When SrPdSb2O6 (R3) is calculated with HSE (remark: doubtful: it includes the strain energy of another functional's geometry), the formation energy per atom is -1.2 eV atom⁻¹.

When C10H12N2O8S2 (P-1) (at 1.5 GPa) is calculated with HSE06+D3(BJ) (remark: doubtful: the cell isn't fully relaxed), the calculated band gap is 5.1 eV.

When ThBi (R-3m) (-2% uniaxial strain along [0001]) is calculated with GGA-PBEsol, the lowest zone-center optical phonon frequency (negative if imaginary) is 55.11 cm⁻¹.

When Mg2Hg3ZnS6 (P3m1) (at 1 GPa) is calculated with EV93, the effective mass of electrons is 0.17 m_e.

When ZnSiCl6 (R-3) is calculated with r2SCAN-L, the calculated band gap is 2.6 eV.

When Ti6IrBi (Pm-3) is calculated with HISS (remark: without LO-TO splitting), the maximum zone-center phonon frequency (no LO-TO splitting) is 360 cm⁻¹.

We ran HSE on Sc10FeRu (P-1) and found that its average DOS within approximately ±0.4 eV of the Fermi level is 0.761 states/eV per atom.

We ran WC on Al4Ni3Ag (P-4m2) and found that its average DOS within approximately ±0.2 eV of the Fermi level is 0.347 states/eV per atom.

When WSe2 (P-6m2) (+1.5% biaxial strain in the (0001) plane) is calculated with LDA, the calculated min. direct gap is 1.439 eV. In the lab, unstrained WSe2 (2H, P63/mmc) shows a smallest direct gap of 1.78 eV (single crystal, 117 K, A exciton series limit, n = 2 to 5, thickness above 200 nm, exciton absorption series).

When Co2PtFe4 (I4mm) is calculated with HSE, the calculated band gap is 0.0 eV.

When Ba3As2S8 (P-3m1) (-0.75% biaxial strain in the (0001) plane) is calculated with HSE, the calculated band gap is 2.3 eV.

When LaPtAlGe (Cmcm) is calculated with vdW-DF3-opt2, the calculated band gap is 0.0 eV.